At the rev-vdW-DF2 level, the (010) PdPtTe2 surface (P2_1/m) (4.0 Å slab) shows a specific surface energy of 0.75 J m-2.
According to PBEsol, Mo substituting for Zr in Hf2ZrCN2 (I4/mmm) (1 in 5) has a ΔE_sub of 2.25 eV.
At the revPBE level, a neutral Si self-interstitial in TaSiC2 (P6_3mc) (relative to the pure elements, supercell of 32 atoms) (remark: doubtful: it includes the strain energy of another functional's geometry) shows a formation energy of 2.59 eV.
At the r²SCAN+rVV10 level, Y2Al3GaN6 (P1) (remark: doubtful: it includes the strain energy of another functional's geometry) shows a ΔE_f of -1.58 eV/atom.
At the r²SCAN+rVV10 level, o-ZrRuP shows a DOS near E_F (about ±0.4 eV) of 0.512 states/eV per atom.
According to rev-vdW-DF2, a 2D form of ordered GaTe0.5Se0.5 (remark: doubtful) has an IP of 5.31 eV.
According to PBE, the (001) delta-HfN surface (11.2 Å slab) (remark: doubtful: it includes the strain energy of another functional's geometry) has a specific surface energy of 1.36 J m-2.
At the LDA level, the (110) cubic TiH2 surface (14.1 Å slab) shows a DOS near E_F (about ±0.2 eV) of 0.566 states/eV per atom.